Simulation summary

formula	method	energy relative to the R-3c structure [meV/atom]
ilmenite LiNbO₃	PBEsol	-3.64